monoclinic C16H11BrO (#7) | HSE06 | calculated bandgap energy: 2.79 eV
orthorhombic SrRhIr (#74) | HSE06 | calculated bandgap energy: 0.00 eV
C18H11BrN3O4Re (P-1) | r2SCAN+rVV10 | calculated bandgap energy: 2.12 eV
triclinic C8H14N2O2 (#2) | HSE06 | calculated bandgap energy: 4.27 eV
Pb2DyUS6 (R3) | r2SCAN+rVV10 (remark: 4f levels left out) | calculated bandgap energy: 1.38 eV
triclinic ReSi2O3(PO4)3 (#2) | HSE06 | calculated bandgap energy: 3.74 eV
monoclinic NaNi3O6 (#12) | HSE06 | calculated bandgap energy: 2.37 eV
triclinic KMoH2Cl8 (#2) | HSE06 | calculated bandgap energy: 1.56 eV
rhombohedral Ba3GdInS6 (#167) | r2SCAN+rVV10 | calculated bandgap energy: 2.85 eV
trigonal CsInSnBr6 (#149) | r2SCAN+rVV10 | calculated bandgap energy: 2.36 eV
haydeeite (Cu3Mg(OH)6Cl2) | r2SCAN+U+rVV10 | calculated bandgap energy: 2.10 eV
orthorhombic RbOsCl2F6 (#59) | HSE06 | calculated bandgap energy: 3.62 eV
orthorhombic NaLiGe4O9 (#29) | HSE06 | calculated bandgap energy: 4.80 eV
orthorhombic SrRhC2 (#38) | r2SCAN | calculated bandgap energy: 0.00 eV
Sr8PtSi2O14 (C2) | HSE06 | calculated bandgap energy: 4.04 eV
DySI (Pmmn) | HSE06 (remark: 4f levels left out) | calculated bandgap energy: 3.48 eV
monoclinic C10H9F3N2O (#4) | r2SCAN+rVV10 | calculated bandgap energy: 3.04 eV
monoclinic Nb2S3 (#11) | HSE06 | calculated bandgap energy: 0.00 eV
cubic SrAg4In (#216) | r2SCAN | calculated bandgap energy: 0.00 eV
orthorhombic HfRh (#62) | r2SCAN | calculated bandgap energy: 0.00 eV [expt.: HfRh (phase not stated): band gap 0 eV (a metal, no gap)]
Li4Cu3O6 (Cm) | HSE06 | calculated bandgap energy: 0.42 eV
hexagonal Cs3Cr2H9 (#194) | HSE06 | calculated bandgap energy: 4.76 eV
tetragonal K5CoO2Se (#123) | HSE06 | calculated bandgap energy: 2.31 eV
tetragonal HfZr4Ag (#123) | r2SCAN | calculated bandgap energy: 0.00 eV
orthorhombic KSrP (#62) | r2SCAN+rVV10 | calculated bandgap energy: 2.00 eV
rhombohedral CoSc7Cl12 (#148) | HSE06 | calculated bandgap energy: 0.65 eV
triclinic Rb2CeCuF8 (#2) | r2SCAN | calculated bandgap energy: 1.08 eV
orthorhombic MgMn2O4 (#74) | HSE06 | calculated bandgap energy: 1.56 eV
rhombohedral SrCa2Ag9 (#166) | r2SCAN | calculated bandgap energy: 0.00 eV
Cu4S3Cl (Pmn21) | HSE06 | calculated bandgap energy: 0.00 eV
trigonal TlSnVBr6 (#149) | HSE06 | calculated bandgap energy: 0.91 eV
9R-BaMnO3 | GW (G₀W₀@r2SCAN) | calculated bandgap energy: 3.51 eV